## zincblende SiGe, copper replacing silicon (Cu_Si), ordered alloy phase, net charge 0, electron spin 1/2, defect symmetry ≈ Cs
HSE results
remark: not the lowest state that a search found; not HSE06's ground state; probably depends on the cell's size; a mean over unlike nuclei or directions; sensitive to the k-mesh
total net spin on copper atoms: 0.16 electrons
total net spin on germanium atoms: 0.55 electrons
total net spin on silicon atoms: 0.29 electrons

## rutile TiO₂ (P4₂/mnm), copper replacing titanium (Cu_Ti), q = 0, S = 3/2, approximately C1 symmetry
r²SCAN on HSE06 geometries results
remark: a lower, rearranged state exists
total net spin on copper atoms: 1.02 electrons
total net spin on oxygen atoms: 2.01 electrons
total net spin on titanium atoms: -0.03 electrons

## hexagonal GaN, copper replacing gallium (Cu_Ga), q = -1, S = 1/2, approximate Cs symmetry
PBEsol on HSE06 geometries results
remark: not a gapped ground state in this method
total net spin on copper atoms: 0.51 electrons
total net spin on gallium atoms: 0.03 electrons
total net spin on nitrogen atoms: 0.46 electrons